Na₂NBr (P6̄m2, hexagonal), C dopant on a N site (C_N), 1 out of 8; PBEsol; density of states within about 0.4 eV of the Fermi energy 0.268 states/eV per atom
Ru₆MoNb (P4/mmm, tetragonal), neutral Nb vacancy (V_Nb), biaxial ε∥ = +2% on (001), 32 atoms/cell; PBE; density of states within about 0.4 eV of the Fermi energy 1.209 states/eV per atom
PtPdSi2 (P21/m), Ge substituting for Si (site 1 of 2), under -3% of biaxial strain in the (010) plane (on the ordered crystal's own axes), 25% Ge; r2SCAN; density of states within about 0.4 eV of the Fermi energy 0.224 states/eV per atom
TiZr₂HfN₄ (Pmm2, orthorhombic), neutral Zr vacancy (V_Zr) (site 2 of 2), cell size N_atoms = 32; PBEsol; density of states within about 0.4 eV of the Fermi energy 0.346 states/eV per atom
gamma AlTi, Si dopant on an Al site (Si_Al), 1 out of 16; PBEsol; density of states within about 0.4 eV of the Fermi energy 0.840 states/eV per atom
AuCu3-type Ga₃Lu, Ta dopant on a Lu site (Ta_Lu), doped with 25% tantalum; PBE (remark: doubtful: the k-mesh, or the interpolation on it, may be too coarse); density of states within about 0.4 eV of the Fermi energy 0.334 states/eV per atom
TiPtNi2Si4 (Pm), Co substituting for Ni (site 1 of 2), 1 in 8; r2SCAN+rVV10; density of states within about 0.4 eV of the Fermi energy 0.509 states/eV per atom
VNbTi₂Si₈ (C222, orthorhombic); LDA; density of states within about 0.4 eV of the Fermi energy 0.330 states/eV per atom
TiZr₃N₄ (R3̄m, rhombohedral); PBE; density of states within about 0.4 eV of the Fermi energy 0.358 states/eV per atom
NbTiGe₄ (F222, orthorhombic), neutral Nb vacancy (V_Nb), cell size N_atoms = 36; PBEsol; density of states within about 0.4 eV of the Fermi energy 0.382 states/eV per atom
CuBaP (P6₃/mmc, hexagonal), neutral Ba vacancy (V_Ba), cell size N_atoms = 24; RPBE (remark: doubtful: the average over energy may be far from the value at the Fermi level itself, and can even change the other way); density of states within about 0.4 eV of the Fermi energy 0.258 states/eV per atom
W₃NbS₈ (Pmm2, orthorhombic); LDA; density of states within about 0.4 eV of the Fermi energy 0.228 states/eV per atom
A15 Mo₃Si, W dopant on a Mo site (W_Mo), doped with 4.17% tungsten; PBEsol; density of states within about 0.4 eV of the Fermi energy 0.477 states/eV per atom
LaZn₂ (Fd3̄m, cubic), neutral H interstitial (Hᵢ), cell size N_atoms = 24; PBE; density of states within about 0.4 eV of the Fermi energy 0.610 states/eV per atom
Nb₂TaGe₆ (C222, orthorhombic); r2SCAN+rVV10; density of states within about 0.4 eV of the Fermi energy 0.326 states/eV per atom
β-brass (ZnCu) (Pm3̄m, cubic), Li dopant on a Zn site (Li_Zn), doped with 25% lithium; PBEsol; density of states within about 0.4 eV of the Fermi energy 0.267 states/eV per atom
CdI2-type PtSe₂; rev-vdW-DF2; density of states within about 0.4 eV of the Fermi energy 0.252 states/eV per atom
Al₇Cu (Cmmm, orthorhombic), neutral Cu antisite on the Al site (Cu_Al) (next to 12 Al), cell size N_atoms = 32; PW91; density of states within about 0.4 eV of the Fermi energy 0.382 states/eV per atom
NbTaCN (P3m1, trigonal); r2SCAN; density of states within about 0.4 eV of the Fermi energy 0.484 states/eV per atom
Ni₂HfSi₂ (I4/mmm, tetragonal), neutral Hf vacancy (V_Hf), cell size N_atoms = 25; r2SCAN; density of states within about 0.4 eV of the Fermi energy 0.565 states/eV per atom
CdLi₂SiGe₂ (R3m, rhombohedral); PBEsol; density of states within about 0.4 eV of the Fermi energy 0.218 states/eV per atom
Si₇C (P4̄3m, cubic), neutral C vacancy (V_C), cell size N_atoms = 32; PBE; density of states within about 0.4 eV of the Fermi energy 0.252 states/eV per atom
WNbSe₄ (P6̄m2, hexagonal); LDA; density of states within about 0.4 eV of the Fermi energy 0.398 states/eV per atom
BaGa5 (P6/mmm); PBEsol; density of states within about 0.4 eV of the Fermi energy 0.435 states/eV per atom